formula	space group	functional	calculated VBM–CBM gap [eV]
tetragonal NpOTe	P4/nmm	DFT (r2SCAN)	0.00